Calculated properties

DFT (r2SCAN) predicts that In3AlO6 (R-3) has a r2SCAN-BTE κl ∥ a at 300 K of 13.62 W/(m·K), a phonon thermal conductivity along b at 300 K from r²SCAN Boltzmann transport calculations of 13.62 W/(m·K), a c-axis lattice thermal conductivity at 300 K from the Boltzmann transport equation with r2SCAN of 11.24 W/(m·K), a phonon mean-free-path at a normalised accumulated thermal conductivity of 0.5 at 300 K (Peierls–Boltzmann equation, r²SCAN) of 129.5 nm, a κL (avg., isotopically pure, 300 K, r2SCAN-BTE) of 12.83 W/(m·K) and a four-phonon scattering rate of heat-carrying phonons normalized to their total rate at 300 K (Boltzmann equation, r2SCAN functional) of 2.7 %. r2SCAN+rVV10 gives ScGeSbTe4 (Pnma) a r2SCAN-BTE κl ∥ a at 300 K of 0.41 W/(m·K), a phonon thermal conductivity along b at 300 K from r²SCAN Boltzmann transport calculations of 2.23 W/(m·K), a c-axis lattice thermal conductivity at 300 K from the Boltzmann transport equation with r2SCAN of 0.35 W/(m·K), a phonon mean-free-path at a normalised accumulated thermal conductivity of 0.5 at 300 K (Peierls–Boltzmann equation, r²SCAN) of 8.8 nm, a κL (avg., isotopically pure, 300 K, r2SCAN-BTE) of 1.01 W/(m·K) and a four-phonon scattering rate of heat-carrying phonons normalized to their total rate at 300 K (Boltzmann equation, r2SCAN functional) of 13.0 %. DFT (r2SCAN) gives In6S7 (P21/m) a r2SCAN-BTE κl ∥ a at 300 K of 0.56 W/(m·K), a phonon thermal conductivity along b at 300 K from r²SCAN Boltzmann transport calculations of 1.03 W/(m·K), a c-axis lattice thermal conductivity at 300 K from the Boltzmann transport equation with r2SCAN of 0.44 W/(m·K), a phonon mean-free-path at a normalised accumulated thermal conductivity of 0.5 at 300 K (Peierls–Boltzmann equation, r²SCAN) of 2.9 nm, a κL (avg., isotopically pure, 300 K, r2SCAN-BTE) of 0.68 W/(m·K) and a four-phonon scattering rate of heat-carrying phonons normalized to their total rate at 300 K (Boltzmann equation, r2SCAN functional) of 17.0 %. r2SCAN+rVV10 predicts that BiInSe3 (R3m) has a r2SCAN-BTE κl ∥ a at 300 K of 1.22 W/(m·K), a phonon thermal conductivity along b at 300 K from r²SCAN Boltzmann transport calculations of 1.22 W/(m·K), a c-axis lattice thermal conductivity at 300 K from the Boltzmann transport equation with r2SCAN of 0.47 W/(m·K), a phonon mean-free-path at a normalised accumulated thermal conductivity of 0.5 at 300 K (Peierls–Boltzmann equation, r²SCAN) of 12.7 nm, a κL (avg., isotopically pure, 300 K, r2SCAN-BTE) of 0.98 W/(m·K) and a four-phonon scattering rate of heat-carrying phonons normalized to their total rate at 300 K (Boltzmann equation, r2SCAN functional) of 11.3 %. DFT (r2SCAN) predicts that Cd3O2S (Cc) has a r2SCAN-BTE κl ∥ a at 300 K of 3.96 W/(m·K), a phonon thermal conductivity along b at 300 K from r²SCAN Boltzmann transport calculations of 3.50 W/(m·K), a c-axis lattice thermal conductivity at 300 K from the Boltzmann transport equation with r2SCAN of 4.02 W/(m·K), a phonon mean-free-path at a normalised accumulated thermal conductivity of 0.5 at 300 K (Peierls–Boltzmann equation, r²SCAN) of 25.8 nm, a κL (avg., isotopically pure, 300 K, r2SCAN-BTE) of 3.87 W/(m·K) and a four-phonon scattering rate of heat-carrying phonons normalized to their total rate at 300 K (Boltzmann equation, r2SCAN functional) of 17.6 %. r2SCAN+D4 predicts that Ge2SiAs (R-3) has a r2SCAN-BTE κl ∥ a at 300 K of 13.18 W/(m·K), a phonon thermal conductivity along b at 300 K from r²SCAN Boltzmann transport calculations of 13.18 W/(m·K), a c-axis lattice thermal conductivity at 300 K from the Boltzmann transport equation with r2SCAN of 17.65 W/(m·K), a four-phonon scattering rate of heat-carrying phonons normalized to their total rate at 300 K (Boltzmann equation, r2SCAN functional) of 5.1 %, a phonon mean-free-path at a normalised accumulated thermal conductivity of 0.5 at 300 K (Peierls–Boltzmann equation, r²SCAN) of 277.6 nm and a κL (avg., isotopically pure, 300 K, r2SCAN-BTE) of 15.23 W/(m·K). r2SCAN+rVV10 predicts that Mg2Cd2Te3Se (C2) has a r2SCAN-BTE κl ∥ a at 300 K of 3.90 W/(m·K), a phonon thermal conductivity along b at 300 K from r²SCAN Boltzmann transport calculations of 4.14 W/(m·K), a c-axis lattice thermal conductivity at 300 K from the Boltzmann transport equation with r2SCAN of 3.86 W/(m·K), a phonon mean-free-path at a normalised accumulated thermal conductivity of 0.5 at 300 K (Peierls–Boltzmann equation, r²SCAN) of 132.3 nm, a κL (avg., isotopically pure, 300 K, r2SCAN-BTE) of 4.09 W/(m·K) and a four-phonon scattering rate of heat-carrying phonons normalized to their total rate at 300 K (Boltzmann equation, r2SCAN functional) of 19.1 %. DFT (r2SCAN) gives Ba2ZnN2 (I4/mmm) a r2SCAN-BTE κl ∥ a at 300 K of 2.65 W/(m·K), a phonon thermal conductivity along b at 300 K from r²SCAN Boltzmann transport calculations of 2.65 W/(m·K), a c-axis lattice thermal conductivity at 300 K from the Boltzmann transport equation with r2SCAN of 3.27 W/(m·K), a phonon mean-free-path at a normalised accumulated thermal conductivity of 0.5 at 300 K (Peierls–Boltzmann equation, r²SCAN) of 8.0 nm, a κL (avg., isotopically pure, 300 K, r2SCAN-BTE) of 2.88 W/(m·K) and a four-phonon scattering rate of heat-carrying phonons normalized to their total rate at 300 K (Boltzmann equation, r2SCAN functional) of 14.8 %. DFT (r2SCAN) gives Cu2CdGeSe2S2 (C2) a r2SCAN-BTE κl ∥ a at 300 K of 3.61 W/(m·K), a phonon thermal conductivity along b at 300 K from r²SCAN Boltzmann transport calculations of 3.70 W/(m·K), a c-axis lattice thermal conductivity at 300 K from the Boltzmann transport equation with r2SCAN of 3.87 W/(m·K), a phonon mean-free-path at a normalised accumulated thermal conductivity of 0.5 at 300 K (Peierls–Boltzmann equation, r²SCAN) of 139.8 nm, a κL (avg., isotopically pure, 300 K, r2SCAN-BTE) of 3.71 W/(m·K) and a four-phonon scattering rate of heat-carrying phonons normalized to their total rate at 300 K (Boltzmann equation, r2SCAN functional) of 15.1 %. r2SCAN+rVV10 gives Al4SbAs3 (P-43m) a r2SCAN-BTE κl ∥ a at 300 K of 52.69 W/(m·K), a phonon thermal conductivity along b at 300 K from r²SCAN Boltzmann transport calculations of 52.69 W/(m·K), a c-axis lattice thermal conductivity at 300 K from the Boltzmann transport equation with r2SCAN of 52.69 W/(m·K), a phonon mean-free-path at a normalised accumulated thermal conductivity of 0.5 at 300 K (Peierls–Boltzmann equation, r²SCAN) of 371.5 nm, a κL (avg., isotopically pure, 300 K, r2SCAN-BTE) of 53.57 W/(m·K) and a four-phonon scattering rate of heat-carrying phonons normalized to their total rate at 300 K (Boltzmann equation, r2SCAN functional) of 16.6 %. DFT (r2SCAN) predicts that orthorhombic-I ZrO2 has a r2SCAN-BTE κl ∥ a at 300 K of 11.77 W/(m·K), a phonon thermal conductivity along b at 300 K from r²SCAN Boltzmann transport calculations of 9.40 W/(m·K), a c-axis lattice thermal conductivity at 300 K from the Boltzmann transport equation with r2SCAN of 11.46 W/(m·K), a phonon mean-free-path at a normalised accumulated thermal conductivity of 0.5 at 300 K (Peierls–Boltzmann equation, r²SCAN) of 46.5 nm, a κL (avg., isotopically pure, 300 K, r2SCAN-BTE) of 11.02 W/(m·K) and a four-phonon scattering rate of heat-carrying phonons normalized to their total rate at 300 K (Boltzmann equation, r2SCAN functional) of 2.3 %. Measurements on ZrO2 (phase not stated) find a thermal conductivity of 2 W/(m K) (273 to 1473 K) and a thermal conductivity of 0.0195 W/(cm K) (ceramic, 298 K). DFT (r2SCAN) predicts that La2Hf2O7 pyrochlore has a r2SCAN-BTE κl ∥ a at 300 K of 2.75 W/(m·K), a phonon thermal conductivity along b at 300 K from r²SCAN Boltzmann transport calculations of 2.75 W/(m·K), a c-axis lattice thermal conductivity at 300 K from the Boltzmann transport equation with r2SCAN of 2.75 W/(m·K), a phonon mean-free-path at a normalised accumulated thermal conductivity of 0.5 at 300 K (Peierls–Boltzmann equation, r²SCAN) of 19.6 nm, a κL (avg., isotopically pure, 300 K, r2SCAN-BTE) of 2.75 W/(m·K) and a four-phonon scattering rate of heat-carrying phonons normalized to their total rate at 300 K (Boltzmann equation, r2SCAN functional) of 16.0 %. DFT (r2SCAN) gives Zn2Pt2SnO8 (Pm) a r2SCAN-BTE κl ∥ a at 300 K of 12.09 W/(m·K), a phonon thermal conductivity along b at 300 K from r²SCAN Boltzmann transport calculations of 28.37 W/(m·K), a c-axis lattice thermal conductivity at 300 K from the Boltzmann transport equation with r2SCAN of 7.91 W/(m·K), a phonon mean-free-path at a normalised accumulated thermal conductivity of 0.5 at 300 K (Peierls–Boltzmann equation, r²SCAN) of 92.2 nm, a κL (avg., isotopically pure, 300 K, r2SCAN-BTE) of 16.48 W/(m·K) and a four-phonon scattering rate of heat-carrying phonons normalized to their total rate at 300 K (Boltzmann equation, r2SCAN functional) of 7.5 %. DFT (r2SCAN) predicts that stannite Cu2ZnGeSe4 (I-42m) (remark: without scattering by electrons) has a r2SCAN-BTE κl ∥ a at 300 K of 7.33 W/(m·K), a phonon thermal conductivity along b at 300 K from r²SCAN Boltzmann transport calculations of 7.33 W/(m·K), a c-axis lattice thermal conductivity at 300 K from the Boltzmann transport equation with r2SCAN of 6.36 W/(m·K), a κL (avg., isotopically pure, 300 K, r2SCAN-BTE) of 7.10 W/(m·K) and a phonon thermal conductivity κph in the direction where it is highest, from the Boltzmann equation with r2SCAN at 300 K of 7.33 W/(m·K). As measured, Cu2ZnGeSe4 (phase not stated) has a thermal conductivity of 3.21 W/(m K) (300 K). DFT (r2SCAN) gives GaAl3As4 (R3m) a r2SCAN-BTE κl ∥ a at 300 K of 53.23 W/(m·K), a phonon thermal conductivity along b at 300 K from r²SCAN Boltzmann transport calculations of 53.23 W/(m·K), a c-axis lattice thermal conductivity at 300 K from the Boltzmann transport equation with r2SCAN of 34.23 W/(m·K), a phonon mean-free-path at a normalised accumulated thermal conductivity of 0.5 at 300 K (Peierls–Boltzmann equation, r²SCAN) of 198.9 nm, a κL (avg., isotopically pure, 300 K, r2SCAN-BTE) of 47.39 W/(m·K) and a four-phonon scattering rate of heat-carrying phonons normalized to their total rate at 300 K (Boltzmann equation, r2SCAN functional) of 12.5 %. r2SCAN+rVV10 predicts that Cs4Cd2GeSiTe8 (P-42m) has a r2SCAN-BTE κl ∥ a at 300 K of 0.62 W/(m·K), a phonon thermal conductivity along b at 300 K from r²SCAN Boltzmann transport calculations of 0.62 W/(m·K), a c-axis lattice thermal conductivity at 300 K from the Boltzmann transport equation with r2SCAN of 1.28 W/(m·K), a phonon mean-free-path at a normalised accumulated thermal conductivity of 0.5 at 300 K (Peierls–Boltzmann equation, r²SCAN) of 13.0 nm, a κL (avg., isotopically pure, 300 K, r2SCAN-BTE) of 0.85 W/(m·K) and a four-phonon scattering rate of heat-carrying phonons normalized to their total rate at 300 K (Boltzmann equation, r2SCAN functional) of 10.3 %. DFT (r2SCAN) predicts that YScO3 (Ibca) has a r2SCAN-BTE κl ∥ a at 300 K of 7.70 W/(m·K), a phonon thermal conductivity along b at 300 K from r²SCAN Boltzmann transport calculations of 7.70 W/(m·K), a c-axis lattice thermal conductivity at 300 K from the Boltzmann transport equation with r2SCAN of 6.92 W/(m·K), a phonon mean-free-path at a normalised accumulated thermal conductivity of 0.5 at 300 K (Peierls–Boltzmann equation, r²SCAN) of 56.9 nm, a κL (avg., isotopically pure, 300 K, r2SCAN-BTE) of 7.44 W/(m·K) and a four-phonon scattering rate of heat-carrying phonons normalized to their total rate at 300 K (Boltzmann equation, r2SCAN functional) of 2.0 %. Experiment gives YScO3 (cubic sesquioxide, Ia-3) a thermal conductivity of 4.1 W/(m K) (single crystal, undoped). DFT (r2SCAN) predicts that IrBO3 (P6322) has a r2SCAN-BTE κl ∥ a at 300 K of 47.88 W/(m·K), a phonon thermal conductivity along b at 300 K from r²SCAN Boltzmann transport calculations of 47.88 W/(m·K), a c-axis lattice thermal conductivity at 300 K from the Boltzmann transport equation with r2SCAN of 54.39 W/(m·K), a phonon mean-free-path at a normalised accumulated thermal conductivity of 0.5 at 300 K (Peierls–Boltzmann equation, r²SCAN) of 179.9 nm, a κL (avg., isotopically pure, 300 K, r2SCAN-BTE) of 50.60 W/(m·K) and a four-phonon scattering rate of heat-carrying phonons normalized to their total rate at 300 K (Boltzmann equation, r2SCAN functional) of 1.9 %. DFT (r2SCAN) predicts that LaBiO4 (C2/c) has a r2SCAN-BTE κl ∥ a at 300 K of 5.39 W/(m·K), a phonon thermal conductivity along b at 300 K from r²SCAN Boltzmann transport calculations of 3.71 W/(m·K), a c-axis lattice thermal conductivity at 300 K from the Boltzmann transport equation with r2SCAN of 4.76 W/(m·K), a phonon mean-free-path at a normalised accumulated thermal conductivity of 0.5 at 300 K (Peierls–Boltzmann equation, r²SCAN) of 28.5 nm, a κL (avg., isotopically pure, 300 K, r2SCAN-BTE) of 4.36 W/(m·K) and a four-phonon scattering rate of heat-carrying phonons normalized to their total rate at 300 K (Boltzmann equation, r2SCAN functional) of 5.0 %. DFT (r2SCAN) predicts that ZnGeN2 (Pna21) has a r2SCAN-BTE κl ∥ a at 300 K of 55.05 W/(m·K), a phonon thermal conductivity along b at 300 K from r²SCAN Boltzmann transport calculations of 52.36 W/(m·K), a c-axis lattice thermal conductivity at 300 K from the Boltzmann transport equation with r2SCAN of 65.48 W/(m·K), a phonon mean-free-path at a normalised accumulated thermal conductivity of 0.5 at 300 K (Peierls–Boltzmann equation, r²SCAN) of 490.2 nm, a κL (avg., isotopically pure, 300 K, r2SCAN-BTE) of 62.29 W/(m·K) and a four-phonon scattering rate of heat-carrying phonons normalized to their total rate at 300 K (Boltzmann equation, r2SCAN functional) of 3.7 %. r2SCAN+rVV10 predicts that WMo3Se8 (P-6m2) has a r2SCAN-BTE κl ∥ a at 300 K of 49.96 W/(m·K), a phonon thermal conductivity along b at 300 K from r²SCAN Boltzmann transport calculations of 49.96 W/(m·K), a c-axis lattice thermal conductivity at 300 K from the Boltzmann transport equation with r2SCAN of 1.50 W/(m·K), a phonon mean-free-path at a normalised accumulated thermal conductivity of 0.5 at 300 K (Peierls–Boltzmann equation, r²SCAN) of 133.0 nm, a κL (avg., isotopically pure, 300 K, r2SCAN-BTE) of 37.00 W/(m·K) and a four-phonon scattering rate of heat-carrying phonons normalized to their total rate at 300 K (Boltzmann equation, r2SCAN functional) of 1.8 %. DFT (r2SCAN) gives Cu2MgSnSe4 (I-4) a r2SCAN-BTE κl ∥ a at 300 K of 4.43 W/(m·K), a phonon thermal conductivity along b at 300 K from r²SCAN Boltzmann transport calculations of 4.43 W/(m·K), a c-axis lattice thermal conductivity at 300 K from the Boltzmann transport equation with r2SCAN of 4.67 W/(m·K), a phonon mean-free-path at a normalised accumulated thermal conductivity of 0.5 at 300 K (Peierls–Boltzmann equation, r²SCAN) of 168.1 nm, a κL (avg., isotopically pure, 300 K, r2SCAN-BTE) of 4.56 W/(m·K) and a four-phonon scattering rate of heat-carrying phonons normalized to their total rate at 300 K (Boltzmann equation, r2SCAN functional) of 16.2 %. r2SCAN+rVV10 predicts that Zn7CoTe8 (P-4m2) (remark: without scattering by spins) has a r2SCAN-BTE κl ∥ a at 300 K of 21.01 W/(m·K), a phonon thermal conductivity along b at 300 K from r²SCAN Boltzmann transport calculations of 21.01 W/(m·K), a c-axis lattice thermal conductivity at 300 K from the Boltzmann transport equation with r2SCAN of 14.37 W/(m·K), a κL (avg., isotopically pure, 300 K, r2SCAN-BTE) of 19.50 W/(m·K) and a phonon thermal conductivity κph in the direction where it is highest, from the Boltzmann equation with r2SCAN at 300 K of 21.01 W/(m·K). r2SCAN+rVV10 predicts that InGaAlSb3 (Imm2) has a r2SCAN-BTE κl ∥ a at 300 K of 16.78 W/(m·K), a phonon thermal conductivity along b at 300 K from r²SCAN Boltzmann transport calculations of 17.10 W/(m·K), a c-axis lattice thermal conductivity at 300 K from the Boltzmann transport equation with r2SCAN of 10.39 W/(m·K), a phonon mean-free-path at a normalised accumulated thermal conductivity of 0.5 at 300 K (Peierls–Boltzmann equation, r²SCAN) of 243.9 nm, a κL (avg., isotopically pure, 300 K, r2SCAN-BTE) of 14.90 W/(m·K) and a four-phonon scattering rate of heat-carrying phonons normalized to their total rate at 300 K (Boltzmann equation, r2SCAN functional) of 18.2 %.